zinc blende TcN
functional: PET-MAD-S 1.6 (machine-learned potential)
energy per atom referenced to the NiAs-type structure: -14.83 meV per atom